Q: What does HSE give for near-interfacial V_O defect with one N atom added, a-SiO2 on a-InGaZnO4, model #2 (0.5 Å into the a-SiO2 from interface 2) (remark: one site in one model; shallow levels aren't counted; includes a wider rearrangement of the stack)?
A: The equilibrium charge state for EF = E_VBM of a-InGaZnO4 is 3 e and the charge state of lowest formation energy at the conduction band minimum of amorphous InGaZnO4 is -1 e.

Task: estimate the ωB97X-D3(BJ) result for gaseous GaMe2(hfac) (name: (hexafluoroacetylacetonato)dimethylgallium).
Answer: Hirshfeld charge on Ga 0.51 e, Hirshfeld partial charge on each Me ligand -0.14 e and Hirshfeld charge on the hexafluoroacetylacetonato ligand -0.23 e

Q: What does r²SCAN+rVV10 give for wurtzite Al0.83Sc0.17N with Y on 12.5% of the cation sites (stress-free, one quasi-random Al34Sc8Y6N48 cell) (remark: the same calculation in HSE06 missed its lab check)?
A: The computed VBM–CBM gap (counting any defect levels) is 3.7 eV.

Q: What does RPBE + Boltzmann transport with electron-phonon scattering give for face-centered cubic rhodium (remark: the same calculation in r2SCAN missed its lab check on Hall coefficients for a constant mean free path)?
A: The low-field ordinary Hall constant at 295 K (positive if hole-like) is 0.750 ×10⁻¹⁰ m³/C and the 295 K carrier Hall mobility (phonon scattering only) is 15 cm²/(V s).